crystal & space group & system & functional & result \\
\hline
NaYRuH6 & F-43m & -0.8% biaxial strain in the (111) plane & DFT (r2SCAN) & lowest optical phonon frequency at Γ (imaginary shown as negative) 169.2 cm⁻¹; ⟨ε∞⟩ 4.918; long-wavelength index of refraction (isotropic average) 2.218; extraordinary minus ordinary refractive index -0.002 \\
PdCuSbO & P4/nmm, #129 & - & MACE-MPA-0 (machine-learned potential) & lowest optical phonon frequency at Γ (imaginary shown as negative) 31.33 cm⁻¹ \\
HfSTe & P-6m2, #187 & - & r2SCAN+rVV10 & lowest optical phonon frequency at Γ (imaginary shown as negative) 19.38 cm⁻¹ \\
BaLaNi2Ru2Ge4 & C222 & - & DFT (r2SCAN) & lowest optical phonon frequency at Γ (imaginary shown as negative) 72.67 cm⁻¹ \\
MoAlB4 & Immm & - & DFT-PBEsol & lowest optical phonon frequency at Γ (imaginary shown as negative) 197.4 cm⁻¹; electron-phonon coupling strength λ 0.828; 300 K electron mean free path 3.893 nm \\
Nb2TaVC2 (niobium tantalum vanadium carbide) & Cm, #8 & - & PET-OMat-S (machine-learned potential) & lowest optical phonon frequency at Γ (imaginary shown as negative) 137.3 cm⁻¹ \\
Sn2Si3Ge3 & Pm, #6 & +1% strain applied along the [001] axis & DFT-PBEsol & lowest optical phonon frequency at Γ (imaginary shown as negative) 41.76 cm⁻¹ \\
TaNbSi2C4 & P3m1, #156 & (10-10) biaxial strain, ε = -1.5% & DFT-PBEsol & lowest optical phonon frequency at Γ (imaginary shown as negative) 59.83 cm⁻¹ \\
Sc2InAl2N5 (scandium indium aluminum nitride) & R3m, #160 & - & PET-OMAD-S (machine-learned potential) & lowest optical phonon frequency at Γ (imaginary shown as negative) 101.6 cm⁻¹; average κL at room temperature 9.150 W/(m K); κL perpendicular to c at room temperature 10.05 W/(m K); phonon thermal conductivity along the c-axis at room temperature 7.351 W/(m K); mean phonon thermal conductivity κph at room temperature, excluding phonon-isotope scattering 9.154 W/(m K) \\
Rb2TlI3 (rubidium thallium iodide) & Immm, #71 & (001) biaxial strain, ε = +1.5% & DFT (r2SCAN) & lowest optical phonon frequency at Γ (imaginary shown as negative) 14.98 cm⁻¹ \\
Ag2HgGaF6 (silver mercury gallium fluoride) & C2/m, #12 & - & DFT (r2SCAN) & lowest optical phonon frequency at Γ (imaginary shown as negative) 35.43 cm⁻¹ \\
Ba4PbO5 & I4 & - & DFT-PBEsol & lowest optical phonon frequency at Γ (imaginary shown as negative) -53.20 cm⁻¹; ⟨ε∞⟩ 5.014; long-wavelength index of refraction (isotropic average) 2.239; extraordinary minus ordinary refractive index -0.052 \\
YCoIn2 intermetallic & Cmcm, #63 & - & hybrid DFT (HSE06) & lowest optical phonon frequency at Γ (imaginary shown as negative) 86.96 cm⁻¹ \\
TaPd intermetallic & P4/nmm, #129 & +1.6% [100] uniaxial strain, lateral dimensions fixed & hybrid DFT (HSE06) & lowest optical phonon frequency at Γ (imaginary shown as negative) 133.7 cm⁻¹ \\
TiRhAl5 & P4/mmm & - & PET-OMat-S (machine-learned potential) & lowest optical phonon frequency at Γ (imaginary shown as negative) 160.9 cm⁻¹ \\
CsTlPb2Cl6 & R3 & - & hybrid DFT (HSE06) & lowest optical phonon frequency at Γ (imaginary shown as negative) 31.04 cm⁻¹ \\
CoPtSi4 (cobalt platinum silicide) & R-3m, #166 & - & DFT-PBEsol & lowest optical phonon frequency at Γ (imaginary shown as negative) 86.64 cm⁻¹; ab-plane electron-phonon resistivity at room temperature 10.70 micro-ohm cm; phonon-induced electrical resistivity in the c direction at room temperature 15.63 micro-ohm cm; electron-phonon coupling strength λ 0.267; 300 K electron mean free path 15.26 nm \\
In4GaP4Sb & Imm2, #44 & - & DFT (r2SCAN) & lowest optical phonon frequency at Γ (imaginary shown as negative) 38.16 cm⁻¹ \\
moncheite (platinum ditelluride) & - & -2.4% biaxial (0001) strain at constant perpendicular cell length & SevenNet-0 (machine-learned potential) & lowest optical phonon frequency at Γ (imaginary shown as negative) 73.73 cm⁻¹ \\
Sc2PdAl3 intermetallic & R-3m, #166 & - & DFT (r2SCAN) & lowest optical phonon frequency at Γ (imaginary shown as negative) 127.7 cm⁻¹ \\
CaCo2Si2 & I4/mmm & +3% uniaxial strain along [110], other dimensions held & DFT-PBEsol & lowest optical phonon frequency at Γ (imaginary shown as negative) 194.4 cm⁻¹ \\
Ba3FeBi2O9 (barium iron bismuth oxide) & P-3m1, #164 & external pressure of 1.5 GPa & DFT-PBEsol & lowest optical phonon frequency at Γ (imaginary shown as negative) 27.49 cm⁻¹ \\
SrPd intermetallic & R-3m, #166 & using the SrCu cell parameters & hybrid DFT (HSE06) & lowest optical phonon frequency at Γ (imaginary shown as negative) 72.22 cm⁻¹ \\
InGa3As4 (indium gallium arsenide) & I-42m, #121 & external pressure of 3 GPa & DFT (r2SCAN) & lowest optical phonon frequency at Γ (imaginary shown as negative) 67.57 cm⁻¹ \\
15R-silicon carbide & - & - & MACE-MPA-0 (machine-learned potential) & lowest optical phonon frequency at Γ (imaginary shown as negative) 157.1 cm⁻¹ \\
V2WMo intermetallic & Fm-3m, #225 & external pressure of 6 GPa & DFT (LDA) & lowest optical phonon frequency at Γ (imaginary shown as negative) 206.1 cm⁻¹ \\
In3Ga3As4Sb2 & P3m1, #156 & - & PET-MAD-S 1.6 (machine-learned potential) & lowest optical phonon frequency at Γ (imaginary shown as negative) 27.63 cm⁻¹ \\
BaPtF & R-3m & - & PET-MAD-S 1.6 (machine-learned potential) & lowest optical phonon frequency at Γ (imaginary shown as negative) 60.71 cm⁻¹ \\
V2Sn & I4/mmm & at 6 GPa & hybrid DFT (HSE06) & lowest optical phonon frequency at Γ (imaginary shown as negative) 194.1 cm⁻¹ \\
Ta3In intermetallic & P4/mmm, #123 & +2.4% biaxial (100) strain at constant perpendicular cell length & rev-vdW-DF2 & lowest optical phonon frequency at Γ (imaginary shown as negative) 98.13 cm⁻¹ \\
MoSi2-type Ti2Pd & I4/mmm & - & DFT (LDA) & lowest optical phonon frequency at Γ (imaginary shown as negative) 162.8 cm⁻¹ \\
fluorite-type PtIn2 & - & (111) biaxial strain, ε = +2.4% & hybrid DFT (HSE06) & lowest optical phonon frequency at Γ (imaginary shown as negative) 121.4 cm⁻¹ \\